Simulation summary

At the HSE06 ΔSCF on r²SCAN+rVV10 geometries level, a C atom (bonded to 3 H and C; one of 2 alike) of intact adsorbed AlMe2(OiPr) on bare monoclinic ZrO2(-111) (coverage 0.75 per nm²) (remark: not checked against measurements) shows a C 1s BE shift from gas-phase Al(CH3)2(OiPr) (reference atom: C bonded to 3 H and C) of -0.53 eV. According to PBE0-D3(BJ)//ωB97X-D3(BJ), the gas-phase reaction Hf(MeCp)2(CH3)2 + cyclo[NHSiH2NHSiH2] → Hf(NHSiH2NHSiH2(cyclo[C(CH3)CHCHCHCH]))(MeCp)(CH3)2 (second reactant: a molecular model of a silazane ring of two Si; surface modeled: silicon nitride) (remark: not checked against measurements; a structure keeps a stray imaginary mode; a lower saddle may exist) has an activation enthalpy ΔH‡ at 298 K for the singlet pathway from isolated reactants of 116.8 kJ/mol. At the r²SCAN ΔSCF on r²SCAN+rVV10 geometries level, a Cl atom (bonded to Mo, and to Si of the surface) of intact adsorbed MoOCl4 on H/Si(100)-(2×1) (1 ML, one H per dimer atom) (surface coverage 0.85 nm⁻²) (remark: its lab check passed, but had no case like this; partly dissociated, with a bond stretched by over 18%; at best metastable, as a reacted form is lower; a bond of the surface opens) shows a Cl 2p3/2 binding energy (referenced to the vacuum level of the adsorbate-free surface, calibrated to one measured line) of 204.24 eV. At the harmonic transition-state theory on r²SCAN+rVV10//rev-vdW-DF2 level, the reaction Ir(acac)(CO)2* → Ir(CO)2* + acac* on Ir(111) precovered with 7.4 O per nm² (1.61 nm² cell, acac: acetylacetonate) (remark: the same calculation in rev-vdW-DF2 missed its lab check on clean surfaces' barriers; the barrier may be far too high, as the path may not begin at the reactant's lowest pose; DFT didn't follow the whole path; may be too fast, as any rise to the separated fragments isn't counted) shows a 200 °C forward rate constant, log10(k/s⁻¹) of -2.9, a 300 °C forward rate constant, log10(k/s⁻¹) of -0.1, a 400 °C forward rate constant, log10(k/s⁻¹) of 1.9 and a decadic logarithm of the reactive sticking coefficient at 300 °C in the absence of blocking by the layer of 0.0. At the HSE06 level, an O vacancy near the interface in HfO<sub>2</sub>/SiO<sub>2</sub>/Si(001) (a-HfO<sub>2</sub> region, 3.6 Å from interface 3 (second interface of SiO<sub>2</sub> with HfO<sub>2</sub>), 3-fold coordinated to Hf) (remark: one site in one model; a metastable level; this method missed its lab check) shows a thermodynamic charge-state transition energy (+1/0) from the top of the silicon valence band of 0.52 eV, an E<sub>CBM</sub>(Si) − ε(+1/0) of 0.61 eV, an ε(+1/0) − E<sub>VBM</sub>, a-HfO<sub>2</sub> of 3.74 eV, a (+1/0) charge transition level below the CBM of amorphous HfO<sub>2</sub> of 1.81 eV, an ε(+1/0) − E<sub>VBM</sub>, a-SiO<sub>2</sub> of 4.38 eV and a (+1/0) charge transition level below the CBM of amorphous SiO<sub>2</sub> of 3.10 eV. At the DD-PBE0 on HSE06 geometries level, the niobium–vacancy complex (Nb<sub>Hf</sub>–V<sub>O</sub>) in monoclinic hafnium dioxide (#14) (charge -1, spin 1, on the O site with 4 Hf at a mean 2.20 Å, about C1 symmetry, nucleus: Hf with 6 O at 2.00 to 2.27 Å, 3.28 Å from the atom with the most spin) shows an atomic spin population (Voronoi partitioning) of -0.006 electrons. According to r2SCAN, substitutional magnesium on the germanium site (Mg<sub>Ge</sub>) in hexagonal germanium oxide (ground-state configuration in each charge state) (remark: not checked against measurements) has a (-/2-) charge transition level above the VBM of 2.11 eV, a shift per unit pressure of the (-1/-2) defect level measured from the valence band edge, E<sub>T</sub> − E<sub>V</sub> of -9 meV/GPa and a shift per unit pressure of the (-1/-2) trap depth measured from the conduction band edge, E<sub>C</sub> − E<sub>T</sub> of 50 meV/GPa. At the rev-vdW-DF2 level, the reaction Ti(CH3)2(NH3)Cp2* → Ti(CH3)2Cp2* + NH3* on N/Ti-terminated TiN(100) shows a stretched Ti-N bond length in the TS geometry (bond breaking) of 2.51 Å, an imaginary frequency of the transition state (magnitude, rigid slab) of 482 cm-1, a Q<sub>ads</sub>^TS (Bader, net) of -0.28 e and a change in forward activation energy on including zero-point energy of -0.04 eV.